| formula | symmetry | system | method | remark | result |
|---|---|---|---|---|---|
| B1 magnesium oxide | - | defect pair of a sodium-for-magnesium substitution and a sodium-for-magnesium substitution (NaMg–NaMg), global-minimum configuration found for each charge state | DD-r²SCAN | not checked against measurements | V_rel (q = -1, EF = VBM) 11.1 Å³; defect relaxation volume in charge state -1 at EF = E_CBM 0.7 Å³ |
| 4H-silicon carbide | P63mc, No. 186 | defect pair of a phosphorus-for-silicon substitution and a vanadium-for-silicon substitution, global-minimum configuration found for each charge state | r2SCAN | the pair may not be bound; not checked against measurements | V_rel (q = +2, EF = VBM) 0.0 Å³; defect relaxation volume in charge state +2 at EF = E_CBM 0.7 Å³; change in formation energy per unit tensile biaxial strain in the (001) plane for charge state +2 with the Fermi level at the valence band maximum -104 meV/%; strain derivative of the defect formation energy for uniaxial stress along [100] (tensile strain positive), charge state +2, EF at the VBM, minimum over defect orientations -58 meV/%; maximum strain derivative of the defect formation energy over orientations, uniaxial tension along [100], charge state +2, Fermi level at the VBM -31 meV/% |